First-principles data

yttrium oxybromide in R-3m / vdW-DF3-opt2 / net magnetic moment μ: 0.00 μB/atom
IrTeI in P3m1 / r2SCAN+rVV10 / net magnetic moment μ: 0.00 μB/atom
Cu7Ga11S20 in P222 / HSE06+D3 / net magnetic moment μ: 0.00 μB/atom
Cs2Au2Cl5 in P-1 / rev-vdW-DF2 / net magnetic moment μ: 0.00 μB/atom